Simulation summary

orthorhombic ZrO$_2$ (Pca2$_1$), Se$_\text{O}$ defect, on the 4a site with 3 Zr + 1 O neighbours at a mean 2.23 Å
functional: r2SCAN with HSE06 band edges
remark: such peaks were too low in GaN
free-to-bound emission peak (radiative electron capture, initial q = +2): 0.95 eV